When Hf3GeN (space group Cmcm, no. 63) is calculated with MS0 (remark: doubtful: it includes the strain energy of another functional's geometry), the ΔHf is -1.16 eV atom⁻¹.

When InAl2NP2 (space group P3m1) is calculated with PET-MAD-S 1.6 (machine-learned potential), the ΔHf is -0.58 eV atom⁻¹.

We ran TASK on MgPbP2 (space group I-42d, no. 122) and found that its directional harmonic mean hole mass ⟨1/mh*⟩⁻¹ is 0.314 m_0.

We ran r²SCAN on TaPd (space group P4/nmm, no. 129) and found that its calculated band gap is 0.00 eV.

When CaNi2GeSi (space group P4/nmm, no. 129) is calculated with HSE, the cell volume per atom is 15.5 A^3/atom.

When Zn2HfSnO6 (space group R3, no. 146) (m/n superlattice, m = 2, n = 2) is calculated with optB88-vdW (remark: doubtful: it includes the strain energy of another functional's geometry), the ΔHf is -2.33 eV atom⁻¹.

When LaYZn2As2O2 (space group P2_1/m, no. 11) (m/n superlattice, m = 2, n = 2) is calculated with DD-r²SCANH, the strong optical absorption onset E_onset at 10 μm⁻¹ is 3.016 eV, the power reflection coefficient at 589 nm is 27.88 %, the refractive index at 589 nm is 3.237, the extinction coefficient k at 589 nm is 0.003, the refractive index at 193 nm is 1.429 and the extinction coefficient k at 193 nm is 2.173.

When Ag2BiSb (space group Pmma) (1 + 1 superlattice) is calculated with r²SCAN, the refractive index at 193 nm is 0.898 and the extinction coefficient k at 193 nm is 1.809.